The Sc_Mg-V_O associate in rock salt MgO (charge 0, spin 1/2, about C2v symmetry, nucleus: Mg with 5 O at 2.07 to 2.13 Å, 2.94 Å from the atom with the most spin, mean of 2 alike) was studied in r2SCAN on HSE06 geometries (remark: the isotropic part lacks core polarization), where its ²⁵Mg Fermi contact term a_iso equals 3.42 MHz and its ²⁵Mg axial hyperfine parameter b (A∥ = a + 2b) equals 0.28 MHz.